Calculated properties

According to PET-OMat-S (machine-learned potential), InBNAs (R3m) has a bulk modulus of 110 GPa.